First-principles data

With HSE, we obtain for La₄O₂TeS₃ (Cm, monoclinic) (remark: doubtful: it includes the strain energy of another functional's geometry) an energy of mixing from La2OS2 and La2OTe2 in the Ibam structure of 43.77 meV/atom.